First-principles data

compound  theory  result
Se hopping along Si⁰-Si²⁺-O at a Si(001)/SiO2 interface, model B (entry 30: Si-Si 2.37 Å, Si-O-Si 143°) at +1.0% strain with charge +1  PET-MAD (a learned potential)  energy change ΔE of the diffusion jump 1.83 eV; migration energy barrier 2.32 eV
a Σ5(310) grain boundary in Cu with its roomy atom taken out and its tight atom taken out, in a 2-fold cell  PET-MAD (a learned potential)  E_seg per defect -0.805 eV; excess volume ΔV/A 0.344 Å
P_Si at the a-Ti0.50Si0.50/Si contact (plane 5, site 1, 4 Si neighbours, sample 14)  a tunnelling model on r2SCAN (VASP, relaxed, k points: 6)  decimal logarithm of the specific contact resistivity in ohm cm² -9.51
Σ13(510) tungsten grain boundary with Si substituted at the spacious site and one B atom in interstitial void 1  PET-MAD (a learned potential, grain ang: 18, relaxed ang: 12)  E_seg per defect -1.64 eV; excess volume ΔV/A 1.03 Å